Calculations on NiAs-type PtPb (r²SCAN geometry) with LAK + Boltzmann transport with a constant relaxation time (remark: the same calculation in r2SCAN missed its lab check on Hall coefficients for a constant mean free path; the mean Hall coefficient's sign depends on the scattering that is assumed) yield an ordinary weak-field Hall coefficient at 295 K (negative if electron-like) (field along a) of 0.010 ×10⁻¹⁰ m³/C, an ordinary weak-field Hall coefficient at 295 K (negative if electron-like) (field along c) of -0.083 ×10⁻¹⁰ m³/C and an ordinary weak-field Hall coefficient at 295 K (negative if electron-like) (averaged over directions) of -0.021 ×10⁻¹⁰ m³/C. With r²SCAN-D4/SMD//B3LYP-D4, we obtain for the aqueous oxidation of the Si-Si bond of SiH-Si across the dimer of a nine-atom cage cut from Si(100) and capped with H (a cluster model of silicon) by HO2⁻ (with 3 more explicit water molecules and 1 mol dm⁻³ etchant, oxidation in more than one step, not the most favourable route found) (remark: this method missed its lab check) a Gibbs energy barrier at 25 °C (largest rise from the reactants or any minimum reached first) of 29.6 kJ/mol. Calculations on diffusion of interstitial Co in hexagonal titanium (Ti) (P6₃/mmc) with DFT (r2SCAN) (remark: not checked against measurements; a lower path may be missing) yield a solution energy at the highest saddle (against bulk Co) of 1.33 eV. Calculations on a Si atom (bonded to 4 O at 1.53 to 1.69 Å; 1.5 Å from the defect's centre; 4.0 Å into the amorphous SiO2 from the interface) at an O dangling bond (backed by one Si) (charge -1; 5.5 Å into the amorphous SiO2 from the interface) in a stack of SiO2 on Si0.75Ge0.25(001) strained to Si with r²SCAN ΔSCF on HSE06 geometries (remark: atoms' shifts narrowly missed their lab check; one small model of the interface; the alloy is an ordered stand-in; the frozen core made Si's shifts 12% too large in test molecules; includes this model's interface dipole) yield a core-level Si 2p binding-energy shift (relative to the mean line inside the Si0.75Ge0.25 without the defect) of 1.17 eV. Calculations on a Zn atom (neighbours O at 1.83, 1.85 and 1.91 Å; nearest metal Zn at 3.07 Å; 2.56 Å from the defect) at an O vacancy (charge +2; the missing O was bonded to 1 Ga and 3 Zn; nearest metals Zn at 2.2 Å, Ga at 2.5 Å, Zn at 2.6 Å, Zn at 2.7 Å and Zn at 3.4 Å) in a-InGaZnO (In:Ga:Zn = 1:3:6) with HSE06 ΔSCF on r²SCAN geometries (remark: not checked against measurements; a learned potential made the glass; without the cell's charged background, about 0.2 eV higher per unit of positive charge) yield a core-level Zn 2p binding-energy shift (relative to its element's mean in the defect-free film) of 0.70 eV. With scalar-relativistic Hartree-Fock, we obtain for an isolated neutral H–Kr atom pair (energies in the center-of-mass system, classical scattering by the repulsive branch of the lowest state identified) (remark: not checked against measurements) a momentum-transfer cross section (at 100 eV) of 1.02 Å², a momentum-transfer cross section (at 300 eV) of 0.434 Å², a momentum-transfer cross section (at 1000 eV) of 0.146 Å² and a momentum-transfer cross section (at 3000 eV) of 0.0465 Å². With PBE0-D3(BJ), we obtain for the gas-phase reaction TiPhCl3 → TiCl3 + Ph (remark: not checked against measurements) a bond dissociation enthalpy at 298 K of 248.7 kJ/mol and a reaction entropy at 298 K and 1 bar of 170 J/(mol K). Calculations on cyclo[CCHCHCHCHCH] on Si-terminated tetragonal MoSi₂(112) with rev-vdW-DF2 yield a net Bader charge on the adsorbate of -0.68 e, a work function change on adsorption (one adsorbate per 1.24 nm²) of -0.27 eV and a highest harmonic wavenumber of the adsorbate of 3098 cm-1. With r²SCAN+rVV10, we obtain for the reaction PCl3 → PCl2* + Cl* on amorphous Al₂O₃ surface bearing 7.2 OH groups per nm² (simulation cell cross-section 1.11 nm²) (remark: this method missed its lab check on barriers; a lower path may exist; includes a surface proton's move; one patch of a glass that a learned potential made; the slab has a lower form) an activation barrier (from the adsorbed state) of 1.11 eV. Calculations on a lone W adatom on W(110) capped with one pseudomorphic Nb monolayer with transition-state theory on PBEsol with r²SCAN+rVV10's prefactor (remark: not checked against measurements; functionals disagree on its spin; the added element's arrangement is assumed) yield a rate per path of hopping in the easiest direction (25 °C) of 21000 s⁻¹, a rate per path of hopping in the easiest direction (100 °C) of 800000 s⁻¹, a rate per path of hopping in the easiest direction (250 °C) of 5e+07 s⁻¹ and a rate per path of hopping in the easiest direction (400 °C) of 4.9e+08 s⁻¹. With ωB97M-V//ωB97X-D3(BJ), we obtain for the gas-phase dissociative ionization e⁻ + TeCl(SMe) → Te(SMe)⁺ + Cl + 2 e⁻ (remark: not checked against measurements; a ground state's spin is unsure) a thermochemical threshold energy at 0 K of 10.82 eV. Calculations on the B–Ni complex (B_Si–Niᵢ) in diamond cubic elemental silicon (Fd3̄m) (N↑ − N↓ equivalent to 1 μB at q = 0 and 0 μB at q = -1) with DFT (r2SCAN) (remark: such values missed their lab check) yield a relaxation energy (charge -1, from the geometry of charge 0) of 0.12 eV.